First-principles data

[r2SCAN+rVV10] Cs2AlBS4 (P-1, triclinic): mass density = 3.22 g/cm^3, crystal binding energy relative to isolated atoms = 4.25 eV per atom
[DFT-r2SCAN] α-Ga2O3 (R-3c, rhombohedral): mass density = 6.46 g/cm^3, signed distance to the hull of all other phases (positive above) = 18 meV atom⁻¹, crystal binding energy relative to isolated atoms = 4.91 eV per atom [measured: density = 6.44 g/cm³ (corundum, calculated from unit cell); Ga2O3 (C2/m): cohesive energy = 4.94 eV per atom (heats of formation)]
[DFT-r2SCAN] WOBr3 (Immm): formation energy from the elements = -1.09 eV per atom [measured: WOBr3 (phase not stated): formation enthalpy = -527 kJ/mol (single crystal)]
[DFT-HSE06] Rb2SeBr2Cl4 (I4/mmm, tetragonal): calculated Eg = 2.59 eV
[DFT-r2SCAN] ScTaN2 (I41/amd, tetragonal): magnetic moment per atom = 0.00 μB per atom
[DFT-PBE] CsCl-type CaPd (Pm-3m): formation energy from the elements = -0.66 eV per atom
[DFT-r2SCAN] AuBe2 (Fd-3m): formation energy from the elements = -0.12 eV per atom
[the Bethe-Salpeter equation (on r2SCAN's bands)] Hg2SO4 (C2): BSE-calculated electron–hole binding energy of the lowest-lying spin-singlet exciton = 0.407 eV, first bright exciton energy above S1 = 0.000 meV
[DFT-r2SCAN] Sr3SbAs (R-3, rhombohedral): magnetic moment per atom = 0.00 μB per atom
[r2SCAN+rVV10] Na2CuGaP2 (Pmmn, orthorhombic): magnetic moment per atom = 0.00 μB per atom
[r2SCAN+U] Li5VOF5 (P4/mmm): formation energy from the elements = -2.95 eV per atom
[DFT-PBE] Zr3In (I4/mmm, tetragonal): mass density = 7.14 g/cm^3, signed distance to the hull of all other phases (positive above) = 28 meV atom⁻¹, crystal binding energy relative to isolated atoms = 5.45 eV per atom, total DOS at the Fermi energy = 0.98 per eV per atom
[r2SCAN, averaged at 300 K] ordered Hg0.5Zn0.5I2 (P21/m, monoclinic): direction-averaged hole mass = 1.05 m0
[DFT-HSE06] NaAuSe (Pmma, orthorhombic): calculated minimum direct band gap = 2.28 eV
[DFT-PBEsol] ZrTc2 (Fd-3m, cubic), wavelength: 633, thickness: 10: lowest principal plasma energy = 5.14 eV, reflectivity R(λ = 633 nm) = 69 %, Q_LSP (−ε′/ε″) at 633 nm = 0.10, lightness L* = 88, color coordinate a* = -3, color coordinate b* = 1
[r2SCAN+rVV10] Li2CdBr4 (I-42m, tetragonal): hydrostatic piezoelectric coefficient dh = 0.0 pC/N, maximum shear-mode piezoelectric charge coefficient = 29.5 pC/N, highest piezoelectric coupling k² for thickness-shear vibration = 10.3 %
[r2SCAN+D4] Bi(TeO3)F (P21/c, monoclinic) (remark: without LO-TO splitting): highest-frequency Γ mode without LO–TO splitting = 752 1/cm
[DFT-PBEsol] BaCa2PN (Cc, monoclinic): cell volume per atom = 23.6 Å^3/atom
[DFT-r2SCAN] Cs2GeF6 (P-3m1, trigonal): electronic contribution to the dielectric constant = 2.18, lowest Γ-point optical vibrational wavenumber = 56 1/cm, highest zone-centre vibrational frequency including the LO shift = 622 1/cm
[r2SCAN+rVV10] K2TlTaS4 (Cmc21, orthorhombic): cell volume per atom = 28.3 Å^3/atom
[DFT-r2SCAN] LaPtPb (P-62m, hexagonal): cell volume per atom = 25.0 Å^3/atom
[DFT-HSE06] NiMn4S5 (I4/m): calculated minimum direct band gap = 2.31 eV
[r2SCANh] K2ZrAs2O6 (R-3m, rhombohedral): formation energy from the elements = -2.20 eV per atom
[DFT-r2SCAN] BaSrTi2O6 (P63/mmc, hexagonal): magnetic moment per atom = 0.00 μB per atom